Simulation summary

1. reaction Hf(NH3)CpCl2* → HfCpCl2* + NH3* on Hf/N-terminated HfN(100): RPBE//rev-vdW-DF2 (remark: this method puts whole depositions too far uphill) ΔE_rxn (species adsorbed separately) -0.87 eV
2. the reaction SiH2I2* → SiH2I* + I* on Ni/Si-terminated NiSi(111) precovered with 1.9 dmap per nm², 1.54 nm² cell, dmap: 1-dimethylamino-2-propoxide: rev-vdW-DF2 (remark: not checked against measurements; the layer has a lower arrangement that the search missed) ΔE_rxn (species adsorbed separately) -1.45 eV
3. the reaction SiH3Cl* → SiH2Cl* + H* on Si-terminated NbSi2(10-12) precovered with 5.2 I per nm², 1.53 nm² cell: r²SCAN+rVV10//rev-vdW-DF2 (remark: not checked against measurements) ΔE_rxn (species adsorbed separately) -0.47 eV
4. CH3C(CH2)O(a) → CH2C(CH2)O(a) + H(a) on the Pt(111) facet: r²SCAN+rVV10//rev-vdW-DF2 (remark: not checked against measurements) ΔE_rxn (species adsorbed separately) -0.44 eV
5. H/Ge(110) at a coverage of one H on every top-layer Ge atom, etch step (*Ge)(*GeH)GeCl2 → the surface without it + GeCl2(g) (GeCl2 leaving; once the site has reacted with 1 HCl), simulation cell of 1.36 nm²: HSE06-D3(BJ)//r²SCAN+rVV10 with a ωB97M-V cluster correction (remark: not checked against measurements) ΔEr with products still adsorbed 0.36 eV
6. clean (111) surface of Rh, reaction NH2* → NH* + H* (ligand's decomposition on a metal; following NH3 → NH2* + H), A = 0.99 nm² per surface cell: RPBE//r²SCAN+rVV10 (remark: not checked against measurements; its electronic state is in doubt; r2SCAN+rVV10's magnetism here may be an artefact) E_rxn -0.09 eV
7. (101)-oriented SiO2 in the alpha-cristobalite phase with 4.9 surface F atoms per nm², etch step (*O)SiF3 + HF(g) + NH3(g) → *OH + NH3(g) + SiF4(g) (HF breaking the last Si-O back bond, with NH3 as the proton's relay; once the site has reacted with 2 HF), simulation cell of 1.63 nm²: HSE06-D3(BJ)//r²SCAN+rVV10 with a CCSD(T) cluster correction (remark: not checked against measurements) net energy change from isolated reactants to isolated products -0.17 eV, relative energy of the adsorbed product state (separated reactants = 0) -1.11 eV, energy required to desorb both gaseous products 0.94 eV
8. hydroxylated α-Al2O3(0001) with 15.3 bridging OH/nm², reaction O-H* + O-AlMe(OiPr)* → (O)2Al(OiPr)* + CH4 (later ligand exchange; following O-H* + AlMe2(OiPr) → O-AlMe(OiPr)* + CH4; the grafted Al is bonded to one O and one OH of the surface), A = 1.37 nm² per surface cell: rev-vdW-DF2//r²SCAN+rVV10 (remark: not checked against measurements) ΔE_rxn (separated products, best site found) -1.28 eV
9. chlorinated rutile TiO2(110), with 2.6 terminal Cl and 2.6 bridging Cl per nm², etch step *TiCl2 + HF(g) → *TiCl2-F + H (on 1 O), where F is shared with Ti (HF splitting its H-F bond), at a site where one Ti atom starts bonded to O at 1.83, O at 1.84, O at 1.96, O at 2.01, Cl at 2.47, Cl at 2.50 Å, 1.15 nm² cell: rev-vdW-DF2//r²SCAN+rVV10 (remark: not checked against measurements; includes the strain of a crowded layer; other bonds change too; sensitive to the slab's thickness; the product isn't quite the equation's) reaction energy referenced to the separated reactants -0.70 eV
10. the reaction HN(CH3)2* → N(CH3)2* + H* on Al-terminated NiAl(100): RPBE//rev-vdW-DF2 (remark: not checked against measurements) ΔE_rxn (species adsorbed separately) -0.45 eV
11. reaction Ti(N(CH3)2)4* + H* → Ti(N(CH3)2)3* + HN(CH3)2* on Si/Ti-terminated C54-TiSi2(131) (axes a < b < c): r²SCAN+rVV10//rev-vdW-DF2 (remark: this method puts whole depositions too far uphill) ΔE_rxn (species adsorbed separately) -1.89 eV
12. the reaction NH3* → NH2* + H* on Ir(111) precovered with 1.9 CH2CHCH2 per nm², 1.03 nm² cell: r²SCAN+rVV10//rev-vdW-DF2 (remark: not checked against measurements) ΔE_rxn (species adsorbed separately) 0.18 eV
13. surface step CHCC* → CH* + C2* on aluminum/copper-terminated η2-CuAl(001), cell axes b < c < a: rev-vdW-DF2 (remark: not checked against measurements) ΔE_rxn (species adsorbed separately) 0.53 eV
14. decomposition of Al(CH3)3* to Al(CH3)2* + CH3* on CH2CHCH2-covered Al/Co-terminated CoAl(110) at 3.3 CH2CHCH2/nm², in-plane cell area 0.91 nm²: rev-vdW-DF2 (remark: this method puts whole depositions too far uphill) ΔE_rxn (species adsorbed separately) -0.93 eV
15. reaction NH3* + F* → NH2* + HF* on Al/Cu-terminated θ-CuAl2(101): rev-vdW-DF2 (remark: not checked against measurements) ΔE_rxn (species adsorbed separately) 1.20 eV
16. reaction Co(acac)2* + H* → Co(acac)* + Hacac* on Co/Si-terminated CoSi2(110), Hacac: acetylacetone (enol), acac: acetylacetonate: RPBE//rev-vdW-DF2 (remark: this method puts whole depositions too far uphill) ΔE_rxn (species adsorbed separately) -1.01 eV
17. reaction MoO(acac)2(OH)* + H* → MoO(acac)2* + H2O* on Mo(111), acac: acetylacetonate: rev-vdW-DF2 (remark: this method puts whole depositions too far uphill; close to its periodic image, so may depend on the cell's size) ΔE_rxn (species adsorbed separately) 1.15 eV
18. vitreous Al2SiO5, reaction Si-O + HCl → Si-Cl + H-O of one molecule with one Si-O bond, site selected as typical, Si–O distance 1.63 Å, first shell of 4 O for the attacked Si and 2 Si for the leaving O, Si–O–Si = 137°: r²SCAN+rVV10 (remark: this method missed its lab check on reaction energies; a learned potential made the glass; other bonds change too; the search is unsure in glasses with a metal; includes a lasting rearrangement of the glass) reaction energy ΔE referenced to the isolated molecule and the bare glass, negative if favorable 1.30 eV
19. hydroxylated bixbyite Y2O3(111), with 3.1 bridging OH per nm², etch step *Y + *OH + HF(g) + NH3(g) → *Y-F + H2O(g) + NH3(g) (HF turning OH into H2O, with NH3 as the proton's relay), surface area of 1.94 nm² per cell: HSE06-D3(BJ)//r²SCAN+rVV10 (remark: not checked against measurements) energy of reaction between the separated reactants and the separated products -0.58 eV
20. CH3OH* to CH3* + OH* conversion on a chd-precovered Ru(10-15) surface (1.2 chd per nm²), 1.69 nm² cell, chd: 1,3-cyclohexadiene: optB88-vdW//rev-vdW-DF2 (remark: not checked against measurements) ΔE_rxn (species adsorbed separately) -1.19 eV
21. otherwise H-passivated 3C-SiC(001)-2×1, reaction NH2* → NH* + H* (decomposition of an adsorbed fragment; the group's H moves to a surface Si atom that is bonded to its site) at the two atoms of one dimer (Si-NH2 and bare Si), A = 1.52 nm² per surface cell: HSE06-D3(BJ)//r²SCAN+rVV10 (remark: not checked against measurements; other bonds change too; the reference surface relaxed to a lower form) E_rxn 2.01 eV
22. reaction Si2H6* + F* → SiH3SiH2* + HF* on Si-terminated PtSi(011) (axes b < a < c) precovered with 5.1 F per nm², in-plane cell area 1.58 nm²: optB88-vdW//rev-vdW-DF2 (remark: not checked against measurements; it may split as it lands; the surface itself rearranges) ΔE_rxn (species adsorbed separately) 0.73 eV
23. (0001) face of beta-Si3N4 bearing 6.0 fluorine atoms and 6.0 NH groups per square nanometer, etch step (*N)2SiF2 + CHF3(g) → (*N)SiF3 + *N(CHF2) (CHF3 breaking the Si-N back bond; once the site has reacted with 1 HF; the site also has a dative bond to *NH2), simulation cell of 1.50 nm²: rev-vdW-DF2//r²SCAN+rVV10 (remark: not checked against measurements; other bonds change too) reaction energy E_rxn of product formation at the best site located, referenced to infinitely separated reactants 0.20 eV
24. reaction ZrHCpCl2* → ZrCpCl2* + H* on Al-terminated D023-ZrAl3(110): optB88-vdW//rev-vdW-DF2 (remark: this method puts whole depositions too far uphill) ΔE_rxn (species adsorbed separately) 0.21 eV